First-principles data

[SevenNet-0+D3(BJ) (machine-learned potential)] CdNaRbS₂ (I4̄m2, #119): formation energy from the elements = -1.03 eV per atom
[vdW-DF-cx] Mg2GeO4 (Imma) (remark: doubtful: it includes the strain energy of another functional's geometry): formation energy from the elements = -2.42 eV per atom
[HSE06] Au₄Cr (I4/m, #87) (remark: not the ground state): formation energy from the elements = -0.09 eV per atom
[PET-MAD-S 1.6 (machine-learned potential)] Al₆RhSr (P4/mmm, #123): formation energy from the elements = -0.46 eV per atom
[vdW-DF-cx] Ge₂C₃ (C2/m, #12) (remark: doubtful: it includes the strain energy of another functional's geometry): formation energy from the elements = 0.91 eV per atom
[RPA@r2SCAN] Zn₂Rh₃Sb (P3̄m1, #164): formation energy from the elements = -0.51 eV per atom
[PBEsol] Mg3Se2Te (Imm2): formation energy from the elements = -1.07 eV per atom
[rev-vdW-DF2] ScSI (R3̄m, #166): formation energy from the elements = -1.81 eV per atom
[r2SCAN] Pt2AgB (R3m): formation energy from the elements = -0.12 eV per atom
[RPA@r2SCAN] MoSiN2 (P3m1): formation energy from the elements = -0.62 eV per atom
[LDA] Ni₃Ru₃MoTi (P4mm, #99): formation energy from the elements = -0.20 eV per atom
[MS1] PtSnHf₂Se₈ (P3m1, #156) (remark: doubtful: it includes the strain energy of another functional's geometry): formation energy from the elements = -0.86 eV per atom
[SG4] W₂TiTa (P2/m, #10): formation energy from the elements = -0.03 eV per atom
[r2SCAN] Cu₄NiRh₂ (I4/mmm, #139): formation energy from the elements = 0.27 eV per atom
[PBEsol] PtMn₂Mo (P4/mmm, #123): formation energy from the elements = -0.13 eV per atom
[LDA] mercuric chloride (P3m1, #156): formation energy from the elements = -0.80 eV per atom [measured: HgCl2 (HgCl2 type, Pnma): formation enthalpy -55 kcal/mol (298 K)]
[HSE06] KNa2BiO4 (I-42m): formation energy from the elements = -1.31 eV per atom
[BEEF-vdW] GaSbS₂ (P2/c, #13): formation energy from the elements = -0.39 eV per atom
[PET-OMat-S (machine-learned potential)] AlPt₂Mg (I4/mmm, #139): formation energy from the elements = -0.93 eV per atom
[PET-OMat-S (machine-learned potential)] InSc₂S (R3̄m, #166): formation energy from the elements = -1.16 eV per atom
[HSE06] SnZn₂In (Fm3̄m, #225): formation energy from the elements = 0.18 eV per atom
[mBEEF] tantalum disilicide (P4/nmm, #129): formation energy from the elements = -0.24 eV per atom [measured: TaSi2 (P6222): formation enthalpy -28 kcal/mol (298 K)]
[r2SCAN+rVV10] In₂NiSc₃ (P4/mmm, #123): formation energy from the elements = -0.55 eV per atom
[LDA] ordered In₀.₂Al₀.₈P₀.₆As₀.₄ (Imm2, #44): formation energy from the elements = -0.50 eV per atom